First-principles data

compound; case; theory; remark; result
a regular O atom (as a self-trapping site) near the interface of amorphous HfO2 on amorphous SiO2; 4.6 Å into the amorphous HfO2 from interface 2, at a site bonded to 2 Hf; r²SCAN; "one site in one model; shallow levels aren't counted; a charge that is stable in HSE06 wasn't tried in r2SCAN"; charge state stable throughout the band gap of amorphous HfO2 0.00 e
ligand redistribution WHCl5(g) + AlH3(g) → WH2Cl4(g) + AlH2Cl(g); -; r2SCAN-D4//ωB97X-D3(BJ); not checked against measurements; H(products) − H(reactants) at 298 K -123.6 kJ mol⁻¹
In_Zn-doped Zn2SnO4 (P4122) at 3.12% Zn-site occupancy, 7.7×10²⁰ cm⁻³; dopants: neutral and periodic, site neighbors: 6 O, lattice: undoped r2SCAN, site symmetry: 2, SOC: off; LAK on r2SCAN geometries; "the same calculation in HSE06 missed its lab check; another form is close in energy, and other methods may prefer it"; "conductivity effective mass along c (pristine host, rigid-band model, same electron density) 0.403 m0; optical effective mass perpendicular to the c axis (undoped host, rigid bands, same electron concentration) 0.398 m0"
amorphous indium gallium oxide with an atomic In:Ga ratio of 3:1; "O atom (bonded to 2 In and 1 Ga; 3.89 Å from the defect) at interstitial H (charge +1; as a hydroxyl; nearest metals Ga at 2.2 Å, In at 2.6 Å, In at 2.6 Å, In at 2.7 Å and In at 2.7 Å)"; r²SCAN; "such values missed their lab check; a learned potential made the glass"; "¹⁷O quadrupolar coupling constant C_Q 3.98 MHz; quadrupolar asymmetry 0.59"
oxygen vacancy near the a-SiO2/β-Ga2O3(-201) interface; 3.7 Å from interface 1 on the β-Ga2O3 side, 3-fold Ga-coordinated site; HSE; "one site in one model; a nearby site is lower; a lower state of another sort isn't counted; not converged with the cell's size; this method missed its lab check; includes rebonding"; ΔQ between the relaxed geometries of charge states +2 and 0 15.7 amu^½ Å
gaseous SbS; name: antimony monosulfide; binary-encounter-Bethe (BEB) theory on G0W0 levels//ωB97X-D3(BJ); not checked against measurements; electron energy E_max at peak ionization cross section 51 eV
bare (111)-oriented nickel surface; "C atom (in C5MoO5; bonded to O and Mo, and to 3 Ni of the surface; one of 3 alike) of reacted Mo(CO)6 (split into C5MoO5 (on Ni) and CO (on Ni)), adsorbed at a surface density of 1.20 × 10¹⁴ per cm²"; r2SCAN on r2SCAN+rVV10 geometries; other products may be lower; "initial-state Bader charge of C (no core hole) 0.50 e; q_Bader(C) with the core hole (hole charge included) -0.16 e; adsorbate's uptake of Bader electrons in response to core ionisation (overstates the charge transfer) 1.11"
non-crystalline In–Ga–Zn oxide with [In]:[Ga]:[Zn] = 3:1:1; Zn atom (bonded to 4 O at 1.91 to 2.01 Å), pristine structure from quench run 6; r2SCAN with semicore states; "such values missed their lab check; a learned potential made the glass"; C_Q(⁶⁷Zn) 17.1 MHz